Calculated properties

| compound | space group | system | method | result |
|---|---|---|---|---|
| Mg3Cu4Sn | I4/mmm, No. 139 | - | PET-OMat-S (machine-learned potential) | shear modulus (Hill average) 29.86 GPa; Young's modulus (Hill average) 78.91 GPa; elastic constant C11 132.8 GPa; elastic constant C12 22.72 GPa; elastic constant C13 65.80 GPa; elastic constant C33 88.83 GPa |
| Ni5GeSi | P4/mmm, No. 123 | - | PET-OMat-S (machine-learned potential) | shear modulus (Hill average) 77.61 GPa; Young's modulus (Hill average) 204.2 GPa; elastic constant C11 259.2 GPa; elastic constant C12 133.5 GPa; elastic constant C13 155.2 GPa; elastic constant C33 252.9 GPa |
| MgCdHg2Te4 | Pmm2, No. 25 | - | PET-OMAD-S (machine-learned potential) | shear modulus (Hill average) 9.49 GPa; Young's modulus (Hill average) 26.24 GPa; Poisson's ratio (Hill average) 0.383; longitudinal speed of sound in a polycrystal 2.804 km/s; transverse speed of sound in a polycrystal 1.221 km/s; elastic Debye temperature 126.5 K |
| MnFe3Se4 | P-42m, No. 111 | - | SevenNet-0 (machine-learned potential) | shear modulus (Hill average) 25.52 GPa; Young's modulus (Hill average) 62.77 GPa; Poisson's ratio (Hill average) 0.230; longitudinal speed of sound in a polycrystal 3.515 km/s; transverse speed of sound in a polycrystal 2.081 km/s; elastic Debye temperature 257.4 K |
| Ti5Ru6Al | Immm, No. 71 | - | MACE-MPA-0 (machine-learned potential) | shear modulus (Hill average) 120.2 GPa; Young's modulus (Hill average) 308.8 GPa; Poisson's ratio (Hill average) 0.284; longitudinal speed of sound in a polycrystal 6.896 km/s; transverse speed of sound in a polycrystal 3.786 km/s; elastic Debye temperature 516.5 K |
| Hf3Nb3Ir2 | Pmm2, No. 25 | - | PET-OMat-S (machine-learned potential) | shear modulus (Hill average) 61.69 GPa; Young's modulus (Hill average) 166.1 GPa; Poisson's ratio (Hill average) 0.346; longitudinal speed of sound in a polycrystal 4.396 km/s; transverse speed of sound in a polycrystal 2.133 km/s; elastic Debye temperature 270.5 K |
| Zr2Rh4NiPd | Cmmm, No. 65 | - | PET-OMat-S (machine-learned potential) | shear modulus (Hill average) 89.64 GPa; Young's modulus (Hill average) 233.3 GPa; Poisson's ratio (Hill average) 0.301; longitudinal speed of sound in a polycrystal 5.521 km/s; transverse speed of sound in a polycrystal 2.945 km/s; elastic Debye temperature 395.0 K |
| OsO4 | I-42m | - | rev-vdW-DF2 | shear modulus (Hill average) 7.98 GPa; Young's modulus (Hill average) 19.38 GPa; elastic constant C11 22.71 GPa; elastic constant C12 0.79 GPa; elastic constant C13 8.44 GPa |
| SnGeSe2 | P4/mmm | - | SevenNet-l3i5 (machine-learned potential) | shear modulus (Hill average) 28.43 GPa; Young's modulus (Hill average) 72.47 GPa; elastic constant C11 89.01 GPa; elastic constant C12 56.58 GPa; elastic constant C13 14.35 GPa; elastic constant C33 133.1 GPa |
| W2Co3Cu | R-3m, No. 166 | cell parameters taken from Nb2Co3Cu | PET-OMat-S (machine-learned potential) | shear modulus (Hill average) 97.27 GPa; Young's modulus (Hill average) 251.6 GPa; elastic constant C11 333.9 GPa; elastic constant C12 137.8 GPa; elastic constant C13 134.3 GPa; elastic constant C33 345.0 GPa |
| CaCdOS | P63mc, No. 186 | - | MACE-MPA-0 (machine-learned potential) | shear modulus (Hill average) 30.14 GPa; Young's modulus (Hill average) 78.74 GPa; elastic constant C11 108.3 GPa; elastic constant C12 48.18 GPa; elastic constant C13 44.43 GPa; elastic constant C33 118.7 GPa |
| Hf3ZrN2Te2 | P3m1, No. 156 | - | MACE-MPA-0 (machine-learned potential) | shear modulus (Hill average) 74.26 GPa; Young's modulus (Hill average) 193.1 GPa; elastic constant C11 226.3 GPa; elastic constant C12 102.1 GPa; elastic constant C13 131.1 GPa; elastic constant C33 293.1 GPa |